compound & symmetry & case & theory & result \\
\hline
monoclinic SrMgYWO₆ & Cm, No. 8 & fixed CaMgYWO₆ cell & r2SCAN & mean density of states in a window of roughly ±0.2 eV centred on E_F 0.486 states/eV per atom \\
tetragonal Ge₂SiC & P-4m2, No. 115 & +0.75% [110] uniaxial strain & r2SCAN & mean density of states in a window of roughly ±0.2 eV centred on E_F 0.039 states/eV per atom; E_strain 0.457 meV atom⁻¹; uniaxial stress σ (positive in tension) 1.219 GPa \\